We ran HLE16 on F6FeV [R-3] and found that its max. atomic spin moment ms is 4.124 μ_B. We ran r²SCAN on the (110) surface of NbVMo2 [Fm-3m] (4.4 Å film) and found that its average nearest-neighbor distance is 2.517 Å, its slab thickness between the outermost nuclei is 2.421 Å and its shortest interatomic contact is 2.463 Å. We ran PBEsol on Ag2InSr2(010) [C2/c] (film thickness 6.1 Å) (remark: doubtful) and found that its DOS near EF (about ±0.2 eV) is 0.599 states/eV per atom. When CGeSiSn(010) [Pmm2] (film thickness 9.4 Å) is calculated with HSE06, the calculated bandgap energy is 0.0 eV. When Ag2Si2Tb [I4/mmm] is calculated with mBEEF, the DOS near EF (about ±0.2 eV) is 1.021 states/eV per atom, the spin polarization near the Fermi level is -78.39 % and the max. atomic spin moment ms is 5.711 μ_B. We ran HISS on CoFe6(0001) [R-3m] (film thickness 5.7 Å) (remark: doubtful: it includes the strain energy of another functional's geometry) and found that its γ_surf is 2.2 J/m². We ran WC on Bi2HgSn(110) [Fm-3m] (film thickness 5.4 Å) (remark: doubtful) and found that its DOS near EF (about ±0.2 eV) is 0.322 states/eV per atom. When the (110) surface of Cs2Sb [Pnma] (8.8 Å film) is calculated with r2SCAN+D3(BJ)-ATM, the γ_surf is 0.3 J/m². We ran TASK on a two-dimensional (2D) nanosheet of O3SnZr [R-3] (2-layer) and found that its electron effective mass is 1.91 m₀. We ran HSE06 on As substituting for P (8-fold site) in K2P3 [Fmmm] (3.33% As) and found that its a-axis length is 8.668 Å, its lattice parameter b is 9.411 Å, its lattice constant c is 14.40 Å, its ⟨dNN⟩ (dopant site, 2-fold coordination) is 2.278 Å and its relative change in mean atomic volume is 0.404 %. When CuRh2Sc4Zn [R-3m] is calculated with PBEsol, the bulk modulus B0 is 120 GPa. When a bismuth-on-gold substitution (BiAu) in δ-AuSn [P6_3/mmc] (1/16 substitution) is calculated with PBEsol, the substitution energy E_sub is 1.4 eV. We ran HSE06 on Ba2InTe4(100) [P2_1/m] (film thickness 7.8 Å) (remark: doubtful) and found that its electron work function is 4.6 eV. When the (100) surface of MgScHf [P4/nmm] (7.9 Å film) is calculated with HSE06, the DOS near EF (about ±0.2 eV) is 0.845 states/eV per atom. When neutral germanium on the silicon site (GeSi) (next to 2 Ge and 2 Si) in ordered Si0.5Ge0.25Sn0.25 [I2_12_12_1] (relative to the pure elements, supercell of 32 atoms) is calculated with optB88-vdW (remark: doubtful: it includes the strain energy of another functional's geometry), the defect formation enthalpy ΔHf is 0.0 eV. When AlLiSe2(110) [I-42d] (film thickness 4.1 Å) is calculated with HSE06+BSE, the Eb^exc of the direct-exciton ground state is 1.613 eV and the photon energy of the first optically allowed exciton resonance is 2.749 eV.